First-principles data

When RbAlPH (P63mc) (+3% biaxial strain in the (0001) plane) is calculated with HSE06, the volume per atom is 22.7 Å³/atom.